Computed values

Within HSE06, TiPaTlO5 in C2/c is found to have a calculated VBM–CBM gap of 4.4 eV.
Rb2NiMnBr6 in Fm-3m was studied in HSE06, where its calculated VBM–CBM gap equals 2.6 eV.
Within r2SCAN+rVV10, Pb2Ca3SrTe6 in C2/m is found to have a calculated VBM–CBM gap of 2.4 eV.
Mn2MgO4 in Imma was studied in HSE06, where its calculated VBM–CBM gap equals 1.6 eV.
Within HSE06, Np2KCl8 in P-1 is found to have a calculated VBM–CBM gap of 0.5 eV.
Within HSE06, WMnMgO6 in P42nm is found to have a calculated VBM–CBM gap of 2.3 eV.
PuNpRb2O6 in Fm-3m was studied in r2SCAN+U, where its calculated VBM–CBM gap equals 1.7 eV.
Within HSE06, TlGaUCl6 in P-31c is found to have a calculated VBM–CBM gap of 2.7 eV.
C2H10Co2F4N2O6P2 in C2/c was studied in HSE06, where its calculated VBM–CBM gap equals 4.9 eV.
C7H7NO5U in P-1 was studied in HSE06, where its calculated VBM–CBM gap equals 3.8 eV.
Within r2SCAN, ScY2Ca in R3m is found to have a calculated VBM–CBM gap of 0.0 eV.
U2LaNa3N6 in C2/m was studied in HSE06, where its calculated VBM–CBM gap equals 2.3 eV.
Within HSE06, MgAs2O4 in P42/mbc is found to have a calculated VBM–CBM gap of 4.2 eV.
Pd6Mn5Sb in P2/m was studied in r2SCAN, where its calculated VBM–CBM gap equals 0.0 eV.
Ru15Sr16O48 in P-1 was studied in HSE06, where its calculated VBM–CBM gap equals 0.0 eV.
Within HSE06, GaFrH4 in P42/nmc is found to have a calculated VBM–CBM gap of 5.8 eV.